D022 vanadium trialuminide (space group I4/mmm) (+1% (110) biaxial strain, out-of-plane dimension fixed) was studied in r²SCAN-L, where its DOS near EF (about ±0.2 eV) equals 0.236 states/eV per atom, its average Fermi velocity equals 1.980 10⁵ m/s, its strain energy equals 2.788 meV per atom and its avg. in-plane stress (+ = tension) equals 3.362 GPa.

trigonal Sn2GeSi9 (space group P3m1) ([0001] axis strained uniaxially by +2.4%) was studied in DFT-PBEsol, where its lowest optical phonon frequency at Γ (imaginary shown as negative) equals 38.26 cm⁻¹.

Within MS-B86bl, tetragonal Na2SrMgBi2 (space group P-4m2) is found to have a volume per atom of 35.4 Å^3/atom.

Within DFT-PBEsol, tetragonal SrAg2GaGe (space group I4mm) is found to have a formation energy of -0.37 eV atom⁻¹.

monoclinic Pb2Ti3O8 (space group C2/m) (+1.5% isotropic strain within the (010) plane) was studied in DFT (LDA), where its strain energy equals 3.034 meV per atom and its avg. in-plane stress (+ = tension) equals 2.400 GPa.

Within DFT-r2SCAN, monoclinic CsNaGe2H6 (space group Pm) is found to have a mean high-frequency relative permittivity of 3.106 and a n∞ (orientational average) of 1.762.

tetragonal LiBiTi2O6 (space group P4mm) was studied in DFT-PBEsol (remark: without LO-TO splitting), where its top zone-centre optical mode equals 793 cm⁻¹.

Within DFT-PBEsol, tetragonal Fr4Na4Te3Se (space group I4mm) ([110] axis strained uniaxially by +2%) is found to have a lowest optical phonon frequency at Γ (imaginary shown as negative) of 27.01 cm⁻¹.

cubic NbWMo2 (space group F-43m) was studied in DFT-r2SCAN, where its DOS near EF (about ±0.2 eV) equals 0.455 states/eV per atom, its average Fermi velocity equals 7.620 10⁵ m/s, its direction-averaged ωp equals 7.458 eV and its ρ0λ averaged over transport directions equals 7.609 10⁻¹⁶ Ω m².

Within DFT-r2SCAN, Ti5In (space group P4/mmm) is found to have a DOS near EF (about ±0.2 eV) of 1.140 states/eV per atom, a direction-averaged ωp of 3.089 eV, a basal-plane Drude plasma energy ħω_p of 3.691 eV, a bare c-axis plasma frequency ωp,c of 1.180 eV, a ρ0λ averaged over transport directions of 14.47 10⁻¹⁶ Ω m² and an in-plane ρλ product of 10.14 10⁻¹⁶ Ω m².

Within DFT-PBEsol, Ba2Al7Sn (space group P-4m2) is found to have an elastic stiffness c33 of 108.3 GPa, an elastic stiffness c44 of 48.80 GPa, a νH of 0.218, a polycrystalline longitudinal sound velocity of 5.040 km/s, a speed of sound (shear waves, polycrystal) of 3.027 km/s and a θD from the mean sound velocity of 346.3 K.

Within DFT-r2SCAN, orthorhombic ordered Cd0.75Zn0.25Te (space group Pmm2) is found to have a volume per atom of 33.5 Å^3/atom.

Within DFT-HSE06, Li2GeS3 (space group Imm2) (remark: without LO-TO splitting) is found to have a top zone-centre optical mode of 443 cm⁻¹.

GaAl2BAs4 (space group P3m1) was studied in DFT-PBEsol (remark: doubtful: the gap is so narrow that the bands may be crossed or inverted), where its calculated lowest direct bandgap equals 0.056 eV.

HfCo2Ga (space group Fm-3m) was studied in DFT-PBEsol, where its lowest optical phonon frequency at Γ (imaginary shown as negative) equals 190.9 cm⁻¹.

Within r²SCAN+rVV10, tetragonal V2Te (space group P4/nmm) (remark: doubtful: it includes the strain energy of another functional's geometry) is found to have a formation energy of -0.18 eV atom⁻¹.

Within DFT-HSE06, rocksaline MgMoN2 is found to have a calculated lowest direct bandgap of 2.401 eV.

cubic ScNi4Ag (space group F-43m) was studied in DFT-PBEsol (remark: doubtful), where its formation energy equals -0.33 eV atom⁻¹.

Within optB88-vdW, Li2CaMgBrCl5 (space group P1) is found to have a calculated Eg of 4.88 eV.

Within DFT-HSE06, Zn2TiSnO6 (space group R3) (on the lattice of Zn2TiGeO6) (remark: without LO-TO splitting) is found to have a top zone-centre optical mode of 838 cm⁻¹.

trigonal CaSiSeO6 (space group P312) (keeping the CaGeSeO6 lattice) was studied in evGW0@PBEsol, where its calculated Eg equals 5.43 eV.

Within DFT-r2SCAN, La2PtAl3 (space group R-3m) (at 2 GPa) is found to have a DOS near EF (about ±0.2 eV) of 0.490 states/eV per atom.

Ni2Si (space group Pmmn) was studied in TM, where its DOS near EF (about ±0.2 eV) equals 0.407 states/eV per atom.

Within PET-MAD-S 1.6 (machine-learned potential), orthorhombic ordered GaP0.8Sb0.2 (space group Imm2) is found to have a lowest optical phonon frequency at Γ (imaginary shown as negative) of 63.19 cm⁻¹, an average lattice thermal conductivity at 300 K of 28.76 W/m·K and a mean κ_lat of the monoisotopic crystal at T = 300 K of 29.98 W/m·K.